Q: What does r²SCAN give for La2Ni4GaSn3 in P-4m2?
A: The resistivity times mean free path along worst axis is 25.7 ×10⁻¹⁶ Ω m².

Task: estimate the r²SCAN result for tetragonal YScZr$_{2}$Sb$_{2}$ in I4mm.
Answer: mean Bader charge (Y) 1.52 e, mean Bader charge (Sc) 1.41 e, mean Bader charge (Zr) 0.55 e and mean Bader charge (Sb) -2.01 e

Q: What does r2SCAN+rVV10 give for tetragonal Ba$_{2}$TiSe$_{2}$S$_{2}$ in I4/mmm?
A: The calculated band gap is 0.1 eV.

Task: estimate the r²SCAN result for monoclinic Tl$_{2}$Cr$_{2}$GeS$_{6}$ in C2/m.
Answer: mean electron effective mass 2.10 m_e